crystal & symmetry & theory & remark & ΔH$_f$ [eV per atom] \\
\hline
KSe$_8$ & I$\bar{4}$m2, #119 & r²SCAN & - & -0.1 \\
barium magnesium fluoride (BaMgF$_4$) & Cmcm, #63 & LDA & doubtful: it includes the strain energy of another functional's geometry & -3.9 \\
Ge$_3$ScGaTe$_6$ & R3m, #160 & r²SCAN+SOC & doubtful: it includes the strain energy of another functional's geometry & -0.4 \\
CsRb5Cl2Br4 & C2/m & r²SCAN+D3(BJ) & - & -2.2 \\
SrPdCd$_4$ & F$\bar{4}$3m, #216 & MS0 & - & -0.2 \\
ordered Sn$_{1.5}$Ge$_{1.5}$Pb & R3m, #160 & PET-OMAD-S (machine-learned potential) & - & 0.1 \\
AuRhIn$_2$ & P4/mmm, #123 & PBEsol & - & -0.2 \\
HgAuBi$_2$As$_2$ & Pm, #6 & HSE06 & - & 0.1 \\
Au$_2$AgZn & Pm, #6 & LDA & doubtful: it includes the strain energy of another functional's geometry & -0.1 \\
Ca$_3$La$_2$ & R$\bar{3}$m, #166 & PBEsol & - & 0.0 \\
thallium gallium telluride (TlGaTe$_2$) & P3m1, #156 & revTPSS & doubtful: it includes the strain energy of another functional's geometry & -0.1 \\
Ti$_2$HfNbC$_4$ & P4mm, #99 & r²SCAN & - & -1.0 \\
SrLa & P$\bar{6}$m2, #187 & r²SCAN & - & 0.2 \\
Li$_2$HgSiSSe$_3$ & Cm, #8 & TPSS & doubtful: it includes the strain energy of another functional's geometry & -0.8 \\
CaLa$_2$SnO$_6$ & R3, #146 & PBEsol+D3(BJ) & doubtful: it includes the strain energy of another functional's geometry & -3.0 \\
ordered WS$_{1.5}$Te$_{0.25}$Se$_{0.25}$ & Cm, #8 & vdW-DF-cx & doubtful: it includes the strain energy of another functional's geometry & -0.8 \\